Simulation summary

formula & theory & remark & migration barrier of the pair of substitutional Zn and a vacancy on Cu sites [eV] \\
\hline
Zn diffusion in Cu (bulk) & DFT-PBEsol & the same calculation in r2SCAN missed its lab check & 0.82 \\